Computed values

According to r²SCAN, Os2Hf3Ge3 (space group Cmcm) has a magnetic moment per atom of 0.00 μB per atom.
According to GGA-PBE, WCsF7 (space group R3m) has a computed energy band gap of 4.32 eV.
According to r2SCAN+rVV10, YLiSiSe4 (space group Ama2) has a computed minimum vertical gap between the valence and conduction bands of 2.08 eV.
At the r2SCAN+rVV10 level, PbS (space group P4/nmm) shows a volumetric mass density of 7.68 g/cm^3, an E_compound − E_competing phases of 139 meV atom⁻¹ and an E_coh of 3.62 eV per atom. In experiments on PbS (Fm-3m), the cohesive energy is 570 kJ/mol (heats of formation). In experiments on PbS (galena, Fm-3m), the density is 7.597 g/cm³ (at STP).
According to r²SCAN, Re2YB2 (space group Fddd) (spin-restricted) has an incompressibility of 203 GPa.
At the r2SCAN+rVV10 level, PtNa2I6 (space group R3) shows a volumetric mass density of 5.29 g/cm^3, an E_compound − E_competing phases of 19 meV atom⁻¹ and an E_coh of 2.63 eV per atom.
According to HSE, LiNiF4 (space group P-421m) has a computed minimum vertical gap between the valence and conduction bands of 3.69 eV and a volumetric mass density of 3.74 g/cm^3.
At the r²SCAN level, Al4MoTi4 (space group P4/mmm) shows a volumetric mass density of 4.60 g/cm^3, an E_coh of 4.69 eV per atom and a density of states at the Fermi level of 0.58 per eV per atom.